At the RPBE//rev-vdW-DF2 level, the reaction MoCp(CO)2(NO)* + H* → Mo(CO)2(NO)* + CpH* on Mo(111) (remark: this method puts whole depositions too far uphill; an adsorbate's ring lies on the surface, and has nearly left its metal) shows an energy change of the surface reaction, each species adsorbed on its own of 0.42 eV. According to r2SCAN+rVV10//rev-vdW-DF2, splitting of chemisorbed CH3I into adsorbed CH3 and an iodine adatom on Al-terminated Ni2Al3(10-11) (remark: not checked against measurements) has an energy change of the surface reaction, each species adsorbed on its own of -2.63 eV.